Cd3Bi2 (space group Pn-3m)
functional: PET-OMAD-S (machine-learned potential)
V/N: 33 Å^3/atom

Ti2VTa2C5 (space group R-3m), (0001)-plane biaxial strain: -1.5%
functional: PBE
V/N: 10 Å^3/atom